monoclinic sodium silver gold chloride (Na3Ag2AuCl6) [C2/m, monoclinic] by BEEF-vdW -> enthalpy of formation -1.23 eV per atom